Simulation summary

- TiSi2 (Fddd), La migration by the vacancy mechanism, on Si's site, paired with a vacancy of Si, axes a < b < c: r2SCAN (remark: not checked against measurements; activation energies built on it missed their lab check) migration barrier (in all three dimensions) 2.10 eV, top of the highest hop in which the guest moves (above the lowest guest-vacancy pair) 1.49 eV
- a-Si3N4 with an areal density of 4.3 per nm² for NH2 and 4.3 per nm² for NH, reaction N-[C3H7Cl2Si]* + MoO2Cl2 → N-MoOCl2(O[C3H7Cl2Si])* at a full inhibitor layer of trichloro(propyl)silane (bound by Si(nPr)Cl3 + H* → SiC3H7Cl2* + HCl; 2.6 per nm²), lateral cell area: 1.16 nm²: r2SCAN+rVV10 (remark: one patch of a glass that a learned potential made; the slab has a lower form) Bader charge of the reacting N atom at the transition state -2.06 e, Bader charge of the reacting Si atom at the transition state 2.97 e, Bader charge of the reacting Mo atom at the transition state 2.54 e, Bader charge of the reacting O atom at the transition state -1.30 e
- gaseous Rh(Me-amd)(C2H4)2, name: (N,N'-dimethylacetamidinato)bis(ethylene)rhodium: binary-encounter-Bethe (BEB) theory on Hartree-Fock orbitals with an ωB97M-V threshold (remark: not checked against measurements; Hartree-Fock's electronic state may differ from DFT's) total electron-impact ionization cross section at 50 eV 28.6 Å², total electron-impact ionization cross section at 70 eV 30.5 Å², total electron-impact ionization cross section at 100 eV 29.9 Å², total electron-impact ionization cross section at 200 eV 24.1 Å², total electron-impact ionization cross section at 500 eV 14.3 Å², total electron-impact ionization cross section at 1000 eV 8.70 Å²
- the reaction SiH3N(C(CH3)(NCH3))(CH3)* → Me-amd* + SiH3* on Cu(111), Me-amd: N,N'-dimethylacetamidinate: harmonic transition-state theory on RPBE//rev-vdW-DF2 (remark: it probably has a faster way to split; the reactant is unbound in this method, so this means little) log10 of the forward rate constant in s⁻¹ (200 °C) 7.4, log10 of the forward rate constant in s⁻¹ (300 °C) 8.3, log10 of the forward rate constant in s⁻¹ (400 °C) 9.0
- isolated neutral O–F atom pair, zero of energy at infinitely separated atoms, lowest electronic state obtained: scalar-relativistic LDA (remark: not checked against measurements) interaction energy (0.07 Å apart) 9405.0 eV, interaction energy (0.1 Å apart) 5597.1 eV, interaction energy (0.125 Å apart) 3920.9 eV, interaction energy (0.15 Å apart) 2874.2 eV, interaction energy (0.2 Å apart) 1709.9 eV, interaction energy (0.25 Å apart) 1121.1 eV
- monoclinic (P21/c) ZrO2 with N on 6.25% of the anion sites and compensating vacancies on 3.12% of the O sites, stress-free, Zr32O58N4 cell: HSE06 on r2SCAN+rVV10 geometries (remark: not checked against measurements) calculated band gap (counting any defect levels) 4.40 eV
- monoclinic Ga2O3, vacancy–hydrogen complex (Va_O–H_i), charge +1, on the O site with 3 Ga at 1.84 to 1.94 Å, atom: Ga with 5 O at 1.90 to 2.02 Å, 2.1 Å from the defect: r2SCAN (remark: the H fills the vacancy) Bader charge of Ga (ground state) 1.94 e, change in the Bader charge of Ga (from the perfect crystal) -0.06 e
- Si(100) (2×1) reconstructed surface with every dimer atom capped by one H, reaction GeCl4 → GeCl3* + Cl*, lateral cell area: 1.18 nm²: r2SCAN+rVV10 Cl-Si distance at the transition state (a bond that the reaction forms) 2.30 Å, Ge-Si distance at the transition state (a bond that the reaction forms) 3.31 Å, Si-Si distance at the transition state (a bond that the reaction breaks) 2.97 Å, lower bound on the transition state's imaginary frequency 176 cm-1